First-principles data

NH/TiN(111) (1 ML, bulk-continuation N sites), Al atom (in AlCl2; bonded to 2 Cl, and to 2 N of the surface) of the adsorbed product of the step N-H* + AlCl3 → N-AlCl2* + HCl, surface coverage 1.08 nm⁻² | r²SCAN+rVV10 (remark: an idealized termination; the product may have lower forms) | shortest Al–Cl bond: 2.17 Å | largest bonded Al–Cl distance: 2.18 Å | smallest r(Al–N) to a substrate atom: 1.86 Å | maximum Al–N bond distance to the substrate: 1.94 Å | vertical distance above the highest heavy atom of the adsorbate-free surface: 1.4 Å
non-crystalline Ta₂O₅ carrying 4.7 OH per nm² of surface, Al atom (in AlCl2; bonded to 2 Cl, and to 3 O of the surface) of the adsorbed product of the step O-H* + AlCl3 → O-AlCl2* + HCl, surface coverage 0.79 nm⁻² | r²SCAN+rVV10 (remark: one small patch, and a learned potential made the glass; the surface is metastable, as it has a lower form; the product may have lower forms) | shortest Al–Cl bond: 2.16 Å | largest bonded Al–Cl distance: 2.18 Å | smallest r(Al–O) to a substrate atom: 1.87 Å | maximum Al–O bond distance to the substrate: 1.90 Å | vertical distance above the highest heavy atom of the adsorbate-free surface: -0.1 Å